DFT results

When a Ga atom (with a share of the trapped electrons; neighbours O at 1.96, 1.97 and 1.97 Å; nearest metal Zn at 2.66 Å; 1.22 Å from the defect) at an O vacancy (charge 0; the missing O was bonded to 2 Ga and 2 Zn; nearest metals Ga at 1.2 Å, Zn at 1.8 Å, Zn at 1.9 Å, Ga at 2.6 Å and Ga at 2.9 Å) in InGaZnO4 in a low-density amorphous state at 5.53 g/cm³ is calculated with HSE06 on r²SCAN geometries (remark: such values missed their lab check; a learned potential made the glass), the gallium-71 quadrupolar coupling C_Q is 17.0 MHz and the quadrupole asymmetry parameter η is 0.71.